| Formula | Symmetry | Method | Result |
|---|---|---|---|
| KLuO2 | R-3m, No. 166 | hybrid DFT (HSE06) | ion-clamped dielectric constant 3.24; lowest zone-centre optical mode frequency 101 cm⁻¹; ω_max(Γ) with LO–TO splitting 527 cm⁻¹ |
| Al4KNa3O16Si4 | I-4, No. 82 | DFT (r2SCAN) | ion-clamped dielectric constant 2.29; lowest zone-centre optical mode frequency 52 cm⁻¹; ω_max(Γ) with LO–TO splitting 1100 cm⁻¹; mean infrared-active phonon frequency 162 cm⁻¹ |
| NaCaVO4 | Cmcm | DFT (r2SCAN) | ion-clamped dielectric constant 3.15; wavenumber of the softest optical phonon 60 cm⁻¹; ω_max(Γ) with LO–TO splitting 960 cm⁻¹; dielectric factor 1/ε∞ − 1/ε0 in the Fröhlich coupling 0.240 |
| BiLaO2Se | Cmcm, No. 63 | DFT (r2SCAN) | ion-clamped dielectric constant 7.22 |
| Ag3NbTe4 | P-43m | DFT (r2SCAN) | ion-clamped dielectric constant 7.20 |
| NaO2Sb | C2/c, No. 15 | DFT (r2SCAN) | ion-clamped dielectric constant 4.08; lowest zone-centre optical mode frequency 59 cm⁻¹; ω_max(Γ) with LO–TO splitting 661 cm⁻¹; frequency of the softest polar mode 59 cm⁻¹; Δn(0) 2.27 |
| AlF6Lu | P21/m, No. 11 | DFT (r2SCAN) | ion-clamped dielectric constant 2.29; lowest zone-centre optical mode frequency 83 cm⁻¹; ω_max(Γ) with LO–TO splitting 775 cm⁻¹ |
| F6KLi2Y | Fm-3m, No. 225 | hybrid DFT (HSE06) | ion-clamped dielectric constant 2.42; lowest zone-centre optical mode frequency -257 cm⁻¹; ω_max(Γ) with LO–TO splitting 631 cm⁻¹ |
| CsLuRa2S4 | Cmmm, No. 65 | DFT (r2SCAN) | ion-clamped dielectric constant 4.56 |
| SrHfN2 | P63/mmc | DFT (r2SCAN) | ion-clamped dielectric constant 8.27 |
| F6KMg2Na | R3, No. 146 | DFT (r2SCAN) | ion-clamped dielectric constant 1.96; wavenumber of the softest optical phonon 35 cm⁻¹; ω_max(Γ) with LO–TO splitting 587 cm⁻¹; dielectric factor 1/ε∞ − 1/ε0 in the Fröhlich coupling 0.411 |
| K4Te3 | R-3m, No. 166 | DFT (r2SCAN) | ion-clamped dielectric constant 4.24 |